Simulation summary

Calculations on In₂La₄O (space group I4/mmm) with DFT-PBEsol yield an energy of formation of -1.09 eV per atom.

With DFT-r2SCAN, we obtain for MoSnS2Te2 (space group C2) an energy of formation of -0.25 eV per atom.